Computed values

Q: What does PBEsol give for Ga at the Σ9 symmetric tilt grain boundary with [1-10] tilt axis and (221) habit plane in fcc Cu (one segregated atom for every 0.77 nm² of boundary) (remark: the same calculation in r2SCAN missed its lab check)?
A: The impurity segregation energy from substitutional solution in bulk copper, energetically most favourable site (negative if bound) is -0.11 eV.